- 5-atom Sn cluster on bare C54 TiSi2, (001) face, unreacted on the surface: r2SCAN+rVV10 (remark: this method missed its lab check; rests on an intact structure that is metastable against reacting with the surface; the thin slab distorts; the surface is metastable, as it has a lower form) energy of the heaped or upright form less the flat-lying form 1.40 eV
- Sb_4 on clean rutile TiO2(110), unreacted on the surface: HSE06+D3(BJ)//r2SCAN+rVV10 (remark: the same calculation in r2SCAN+rVV10 missed its lab check; depends on the slab's thickness) energy of the heaped or upright form less the flat-lying form -0.13 eV
- 5-atom manganese cluster supported on bare β-Si3N4(0001), unreacted on the surface: r2SCAN+rVV10 (remark: this method missed its lab check; an atom lies within the surface; the surface is metastable, as it has a lower form) energy of the heaped or upright form less the flat-lying form 1.49 eV
- Au_4 cluster on a 1T-SnS2 monolayer, unreacted on the surface: DFT (PBEsol) (remark: the same calculation in r2SCAN+rVV10 missed its lab check) energy of the heaped or upright form less the flat-lying form -0.40 eV
- rhenium cluster containing 6 atoms, supported on rhodium(111), unreacted on the surface: RPBE (remark: the same calculation in r2SCAN+rVV10 missed its lab check) energy of the heaped or upright form less the flat-lying form 0.51 eV
- supported Re_3 cluster on hydroxylated α-Al2O3(0001) at a bridging-OH density of 15.3 nm⁻², unreacted on the surface: DFT (PBEsol) (remark: the same calculation in r2SCAN+rVV10 missed its lab check; may include a change of the surface itself; the flat form isn't level) energy of the heaped or upright form less the flat-lying form -0.91 eV
- a 6-atom Zn cluster on hydroxylated monoclinic HfO2(-111), with 2.3 terminal OH and 2.3 bridging OH per nm², unreacted with the surface: HSE06+D3(BJ)//r2SCAN+rVV10 (remark: the same calculation in r2SCAN+rVV10 missed its lab check; the flat form may be barely stable, or a saddle; the flat form isn't level) energy of the heaped or upright form less the flat-lying form -0.39 eV
- Nb_2 on Si(111) terminated with 1 ML CH3, counted as one CH3 per top Si atom, unreacted on the surface: rev-vdW-DF2 (remark: the same calculation in r2SCAN+rVV10 missed its lab check; rests on an intact structure that is metastable against reacting with the surface) energy of the heaped or upright form less the flat-lying form 0.24 eV
- Mn_6 cluster on a 1T-HfS2 monolayer, unreacted on the surface: rev-vdW-DF2 (remark: the same calculation in r2SCAN+rVV10 missed its lab check; the flat form isn't level) energy of the heaped or upright form less the flat-lying form -0.40 eV
- TiC(100)-supported Ni_5 cluster (bare support), unreacted on the surface: RPBE (remark: the same calculation in r2SCAN+rVV10 missed its lab check) energy of the heaped or upright form less the flat-lying form -0.40 eV
- adsorbed magnesium cluster of 5 atoms on single-layer MoTe2, unreacted on the surface: r2SCAN+rVV10 (remark: this method missed its lab check) energy of the heaped or upright form less the flat-lying form 0.31 eV
- a 5-atom Re cluster on bare β-Mo2N(001), unreacted with the surface: DFT (PBEsol) (remark: the same calculation in r2SCAN+rVV10 missed its lab check; rests on an intact structure that is metastable against reacting with the surface) energy of the heaped or upright form less the flat-lying form -1.04 eV
- 6-atom Ni cluster on TiN(111) capped by 1 ML F occupying the N sites of the following layer, unreacted on the surface: r2SCAN+rVV10 (remark: this method missed its lab check; a larger cell may hold a lower, longer shape; rests on an intact structure that is metastable against reacting with the surface; an idealized termination; the flat form isn't level) energy of the heaped or upright form less the flat-lying form -1.07 eV
- Mg_4 on Ru(0001) with every fcc hollow filled by H, unreacted on the surface: r2SCAN+rVV10 (remark: this method missed its lab check) energy of the heaped or upright form less the flat-lying form 0.95 eV
- Pd_3 cluster on the clean wurtzite ZnO(10-10) surface, unreacted on the surface: rev-vdW-DF2 (remark: the same calculation in r2SCAN+rVV10 missed its lab check) energy of the heaped or upright form less the flat-lying form 1.02 eV
- Fe_3 cluster on α-cristobalite SiO2(101) with 4.9 single silanols per nm², unreacted on the surface: r2SCAN+rVV10 (remark: this method missed its lab check; may include a change of the surface itself; rests on an intact structure that is metastable against reacting with the surface) energy of the heaped or upright form less the flat-lying form -0.02 eV